Computed values

Al1 Mg2 Nb1 O6 (space group Fm-3m)
functional: GGA-PBEsol
lowest Γ-point phonon frequency excluding acoustic modes (imaginary reported as negative): -309.9 cm⁻¹
average electronic part of the relative permittivity: 4.725
isotropically averaged refractive index n(λ → ∞): 2.174
linear birefringence (e-ray index minus o-ray index): 0.000

Ge1 Mg1 Zn1 (space group P63/mmc)
functional: GGA-PBEsol
lowest Γ-point phonon frequency excluding acoustic modes (imaginary reported as negative): -99.61 cm⁻¹

As1 Sc4 Te4 (space group C2/m)
functional: GGA-PBEsol
lowest Γ-point phonon frequency excluding acoustic modes (imaginary reported as negative): 65.99 cm⁻¹

K2CaTa2O7 (space group I4/mmm)
functional: GGA-PBEsol
lowest Γ-point phonon frequency excluding acoustic modes (imaginary reported as negative): -97.59 cm⁻¹
average electronic part of the relative permittivity: 4.175
isotropically averaged refractive index n(λ → ∞): 2.043
linear birefringence (e-ray index minus o-ray index): -0.129

C8H7BrO2 (space group P-1), at 2 GPa
functional: rVV10
remark: doubtful: the cell isn't fully relaxed
lowest Γ-point phonon frequency excluding acoustic modes (imaginary reported as negative): 52.97 cm⁻¹

Cr1 Mn8 (space group I4/mmm)
functional: PET-OMat-S (machine-learned potential)
lowest Γ-point phonon frequency excluding acoustic modes (imaginary reported as negative): -94.79 cm⁻¹

HfNb5VN7 (space group I4mm)
functional: MACE-MPA-0 (machine-learned potential)
lowest Γ-point phonon frequency excluding acoustic modes (imaginary reported as negative): 45.03 cm⁻¹

O8 W2 Zr1 (space group P-3m1)
functional: MACE-MPA-0+D3(BJ) (machine-learned potential)
lowest Γ-point phonon frequency excluding acoustic modes (imaginary reported as negative): 45.67 cm⁻¹

Ir2 Mn1 V1 (space group P4/mmm)
functional: GGA-PBEsol
remark: doubtful
lowest Γ-point phonon frequency excluding acoustic modes (imaginary reported as negative): 112.7 cm⁻¹

Ag2 Ge4 O9 (space group Pca21)
functional: r²SCAN
lowest Γ-point phonon frequency excluding acoustic modes (imaginary reported as negative): 36.25 cm⁻¹

TaRuCo2 (space group P4/mmm), +2.4% uniaxial strain along [100]
functional: PET-OMAD-S (machine-learned potential)
lowest Γ-point phonon frequency excluding acoustic modes (imaginary reported as negative): 144.9 cm⁻¹

Al2 As3 Ga3 N2 (space group Cm)
functional: SevenNet-0 (machine-learned potential)
lowest Γ-point phonon frequency excluding acoustic modes (imaginary reported as negative): 58.37 cm⁻¹

Cu3 Nb1 O4 (space group I-42m)
functional: GGA-PBEsol
lowest Γ-point phonon frequency excluding acoustic modes (imaginary reported as negative): -83.83 cm⁻¹

Co3 Ni1 Si4 Y2 (space group C222)
functional: PET-OMat-S (machine-learned potential)
lowest Γ-point phonon frequency excluding acoustic modes (imaginary reported as negative): 121.3 cm⁻¹

Bi1 Cu1 O2 (space group R-3m)
functional: GGA-PBEsol
lowest Γ-point phonon frequency excluding acoustic modes (imaginary reported as negative): 54.51 cm⁻¹

Nb1 Pd1 (space group P4/nmm)
functional: HISS
lowest Γ-point phonon frequency excluding acoustic modes (imaginary reported as negative): 148.1 cm⁻¹

Al1 B1 Ga3 Sb5 (space group R3m)
functional: PET-OMat-S (machine-learned potential)
lowest Γ-point phonon frequency excluding acoustic modes (imaginary reported as negative): 33.66 cm⁻¹

C10 Hg1 Mn2 O10 (space group P-1), +4.5% biaxial strain parallel to (010), zero out-of-plane strain
functional: r2SCAN+rVV10
lowest Γ-point phonon frequency excluding acoustic modes (imaginary reported as negative): 40.19 cm⁻¹

In1 La2 Te1 (space group R-3m)
functional: SevenNet-l3i5 (machine-learned potential)
remark: doubtful: it relaxed to a cell whose proportions differ from the given one's by over 8%
lowest Γ-point phonon frequency excluding acoustic modes (imaginary reported as negative): 81.08 cm⁻¹

Ba1 Bi1 Ca1 F1 (space group P4/nmm)
functional: PET-MAD-S 1.6 (machine-learned potential)
lowest Γ-point phonon frequency excluding acoustic modes (imaginary reported as negative): 45.84 cm⁻¹

B2NSb, sheet
functional: GGA-PBEsol
lowest Γ-point phonon frequency excluding acoustic modes (imaginary reported as negative): 116.2 cm⁻¹

Se1 Si1 Y2 (space group R-3m)
functional: MACE-MPA-0 (machine-learned potential)
lowest Γ-point phonon frequency excluding acoustic modes (imaginary reported as negative): 112.0 cm⁻¹

Al3 As1 N2 (space group I-4m2)
functional: GGA-PBEsol
lowest Γ-point phonon frequency excluding acoustic modes (imaginary reported as negative): 130.6 cm⁻¹

PbCd4S5 (space group I4/mmm)
functional: PET-MAD-S 1.6 (machine-learned potential)
lowest Γ-point phonon frequency excluding acoustic modes (imaginary reported as negative): 38.68 cm⁻¹